Computed values

r2SCAN-D4//ωB97X-D3(BJ) predicts that the gas-phase dissociative ionization e⁻ + AlMe(SMe) → AlMe⁺ + SMe + 2 e⁻ (remark: not checked against measurements) has a 0 K thermochemical threshold energy of 10.13 eV.

ωB97M-V//ωB97X-D3(BJ) gives the gas-phase dissociative ionization e⁻ + SnH3(NHMe) → SnH3 + NHMe⁺ (rearranged) + 2 e⁻ (remark: not checked against measurements) a 0 K thermochemical threshold energy of 8.73 eV.